Calculated properties

compound, symmetry, functional, result
rhombohedral CuNiSeS, R3m, r²SCAN, average Cu Bader charge 0.60 e; average Ni Bader charge 0.55 e; average Se Bader charge -0.45 e; average S Bader charge -0.70 e
SrLaIn, P3m1, r²SCAN, average Sr Bader charge 1.18 e; average La Bader charge 0.96 e; average In Bader charge -2.14 e
C8H8O2, P-1, r²SCAN+rVV10, average C Bader charge 0.19 e; average H Bader charge 0.13 e; average O Bader charge -1.25 e
AgCuGa2Se4, I-4, r²SCAN, average Ag Bader charge 0.31 e; average Cu Bader charge 0.44 e; average Ga Bader charge 1.07 e; average Se Bader charge -0.72 e
BaLaCu2O5, P4/mmm, r²SCAN, average Ba Bader charge 1.59 e; average La Bader charge 2.12 e; average Cu Bader charge 1.20 e; average O Bader charge -1.22 e
monoclinic La₂Mg₃Sn₂, C2/m, r²SCAN, average La Bader charge 1.20 e; average Sn Bader charge -2.55 e
C22H28MnN6O10S2, P-1, r²SCAN+rVV10, average N Bader charge -1.32 e; average H Bader charge 0.33 e; average Mn Bader charge 1.57 e; average C Bader charge 0.44 e; average O Bader charge -1.29 e; average S Bader charge 0.14 e
TiCuGa, Imma, r²SCAN, average Ti Bader charge 1.17 e; average Cu Bader charge -0.65 e; average Ga Bader charge -0.51 e
orthorhombic CsLi₂Cl₃, Pbcn, r²SCAN+rVV10, average Cs Bader charge 0.87 e; average Li Bader charge 0.90 e; average Cl Bader charge -0.89 e
erniggliite (Tl₂SnAs₂S₆), -, r²SCAN+rVV10, average Tl Bader charge 0.66 e; average Sn Bader charge 1.66 e; average As Bader charge 0.82 e; average S Bader charge -0.77 e
monoclinic RbSnS₄, P2₁/c, r²SCAN+rVV10, average Rb Bader charge 0.85 e; average Sn Bader charge 1.64 e; average S Bader charge -0.62 e
orthorhombic AgAl₂, Pmmn, r²SCAN, average Ag Bader charge -0.72 e; average Al Bader charge 0.36 e
tetragonal MnTiMoO₆, P4₂nm, r²SCAN+U, average Mn Bader charge 1.88 e; average Ti Bader charge 2.42 e; average Mo Bader charge 2.71 e; average O Bader charge -1.17 e
hexagonal Ag₆Zn₆Ga, P6/mmm, r²SCAN, average Ag Bader charge -0.19 e; average Zn Bader charge 0.15 e; average Ga Bader charge 0.24 e
Mn6RuPt, P4/mmm, r²SCAN, average Mn Bader charge 0.44 e; average Ru Bader charge -1.06 e; average Pt Bader charge -1.59 e
tetragonal TiVAu, P4/nmm, r²SCAN, average Ti Bader charge 1.17 e; average V Bader charge -0.13 e; average Au Bader charge -1.05 e
K5CuO2Se, P4/mmm, r²SCAN+rVV10, average K Bader charge 0.78 e; average Cu Bader charge 0.28 e; average O Bader charge -1.34 e; average Se Bader charge -1.53 e
CaCl2-type CaBr2, Pnnm, r²SCAN+rVV10, average Ca Bader charge 1.58 e; average Br Bader charge -0.79 e
tetragonal CaRhIn₆, P4/mmm, r²SCAN, average Ca Bader charge 1.40 e; average Rh Bader charge -0.99 e; average In Bader charge -0.07 e
orthorhombic Mg₂InSbN₄, Pmn2₁, r²SCAN, average Mg Bader charge 1.70 e; average In Bader charge 1.55 e; average Sb Bader charge 2.32 e; average N Bader charge -1.82 e
monoclinic Ba₆AsSe₂Cl₃, C2/m, r²SCAN+rVV10, average Ba Bader charge 1.30 e; average As Bader charge -1.94 e; average Se Bader charge -1.52 e; average Cl Bader charge -0.94 e
orthorhombic Zr₂Pd₃Si₄, Cmce, r²SCAN, average Zr Bader charge 1.50 e; average Pd Bader charge -1.02 e; average Si Bader charge 0.01 e
ZnSiTeO6, P-31c, r²SCAN, average Zn Bader charge 1.47 e; average Si Bader charge 3.32 e; average Te Bader charge 3.46 e; average O Bader charge -1.37 e
monoclinic LiCuRhF₆, C2/c, r²SCAN+U, average Li Bader charge 0.92 e; average Cu Bader charge 1.48 e; average Rh Bader charge 1.68 e; average F Bader charge -0.68 e
NbCrGa, Amm2, r²SCAN, average Nb Bader charge 0.64 e; average Cr Bader charge -0.02 e; average Ga Bader charge -0.61 e
Fe2RuSi, Pmmm, r²SCAN, average Fe Bader charge 0.26 e; average Ru Bader charge -0.84 e; average Si Bader charge 0.32 e
Ni4CoO8, C2/m, r²SCAN+U, average Ni Bader charge 1.48 e; average Co Bader charge 1.49 e; average O Bader charge -0.93 e
orthorhombic LaAg₁₀Zn₂, Fmmm, r²SCAN, average La Bader charge 1.62 e; average Ag Bader charge -0.20 e; average Zn Bader charge 0.17 e
orthorhombic CClF₃ (R-13), Cmc2₁, r²SCAN+rVV10, average C Bader charge 2.13 e; average Cl Bader charge -0.13 e; average F Bader charge -0.67 e
Y2Rh4Ga3, Cmce, r²SCAN, average Y Bader charge 1.72 e; average Rh Bader charge -1.01 e; average Ga Bader charge 0.21 e
Pd6Cu5Ag, Cmmm, r²SCAN, average Pd Bader charge -0.23 e; average Cu Bader charge 0.26 e; average Ag Bader charge 0.09 e
rhombohedral Ca₃Cu₇Ag₂, R3̄m, r²SCAN, average Ca Bader charge 1.34 e; average Cu Bader charge -0.44 e; average Ag Bader charge -0.45 e